Computed values

Formula; Space group; System; Theory; Formation enthalpy [eV]
KAuCd3; I4mm; neutral Cd monovacancy, Cd-rich; DFT (r2SCAN); 0.5
Ti4MoN4; I4/m; neutral N monovacancy, N-rich; DFT (r2SCAN); 3.5
monoclinic Gd2MoO6; -; neutral O monovacancy, O-rich; r²SCAN+U; 3.7
Y3Ni6Ge5; Immm; neutral Ni vacancy, Ni-rich; DFT (r2SCAN); 0.9
AgMg2GaTe4; I-42m; neutral Mg monovacancy, Mg-rich; r²SCAN+rVV10; 3.8
Cd5TeSe4; P3m1; neutral Cd monovacancy, Cd-rich; r²SCAN+rVV10; 2.0
Sr4As2O; I4/mmm; neutral Sr monovacancy, Sr-rich; DFT (r2SCAN); 3.7
CaAlO(BO3); Ccc2; neutral O monovacancy, O-rich; DFT (r2SCAN); 6.3